Simulation summary

When NbVO5 in Pnma is calculated with Boltzmann equation in the hybrid HSE06, the mean frequency-normalised phonon linewidth at 300 K from HSE06 Boltzmann transport is 12.75 %.
When rhombohedral Mg3Ni3MnO8 in R-3m is calculated with r²SCAN+U, the modulus of rigidity (G) is 104 GPa and the elastic modulus (E) is 259 GPa.